First-principles data

SevenNet-l3i5 (machine-learned potential) predicts that rocksalt hafnium(III) nitride (+3% uniaxial strain along [001]) (remark: without LO-TO splitting) has a highest optical phonon frequency at Γ of 448 cm⁻¹. GGA-PBEsol predicts that BeSnS2 (P3m1) has a formation energy from the elements of -0.58 eV/atom.